When Ba2MgInAu4Zn4 in C2/m is calculated with optPBE-vdW (remark: doubtful: it includes the strain energy of another functional's geometry), the formation energy is -0.5 eV/atom.
When B₅P₄Sb in Imm2 is calculated with AM05, the computed band gap is 0.5 eV.
When Pb6S5 in C2/m (+2% biaxial strain in the (001) plane) is calculated with r²SCAN, the density of states within about 0.4 eV of the Fermi level is 0.148 states/eV per atom, the energy relative to the unstrained cell is 3.156 meV/atom and the mean in-plane stress, positive in tension is 0.916 GPa.
We ran r²SCANh on HgZn3SeTe3 in R3m (at 3 GPa) and found that its volume is 27 Å³/atom.
When BeCdGe₂As₄ in I4̄ (-2% [001] uniaxial strain) is calculated with GGA-PBEsol, the lowest optical phonon at the zone centre (negative if imaginary) is 62.24 cm⁻¹.
We ran HSE on the Hf-Cr-In compound Hf₂CrIn in P4/mmm (+1.6% [100] uniaxial strain) and found that its lowest optical phonon at the zone centre (negative if imaginary) is 77.40 cm⁻¹.
When HfNbCSn in P6₃mc is calculated with MACE-MPA-0 (machine-learned potential), the shear modulus (Hill average) is 93.24 GPa, the Young's modulus (Hill average) is 238.0 GPa, the elastic constant C11 is 298.1 GPa, the elastic constant C12 is 129.1 GPa, the elastic constant C13 is 109.2 GPa and the elastic constant C33 is 304.4 GPa.
When Ge₅C₃ in I4̄2m (using the Si₅C₃ cell parameters) is calculated with r²SCAN, the computed smallest direct gap is 0.448 eV.
When SiO₂ (silica) in I4̄2d (+1% [110] uniaxial strain) is calculated with r²SCAN+D3(BJ), the energy relative to the unstrained cell is 0.228 meV/atom and the uniaxial stress, positive in tension is 0.500 GPa.
When SnGeS4 in P-42c is calculated with r²SCAN, the formation energy is -0.4 eV/atom.
When the yttrium indium scandium telluride YInSc₂Te₂ in P4mm ((001)-plane biaxial strain: +1.6%) is calculated with r²SCAN, the strain normal to the (001) plane is -1.278 %.
We ran MACE-MPA-0 (machine-learned potential) on SrMg₂Sb₂O₈ in R3̄ and found that its shear modulus (Hill average) is 23.92 GPa, its Young's modulus (Hill average) is 59.96 GPa, its elastic constant C11 is 143.7 GPa, its elastic constant C12 is 65.48 GPa, its elastic constant C13 is 19.25 GPa and its elastic constant C33 is 23.50 GPa.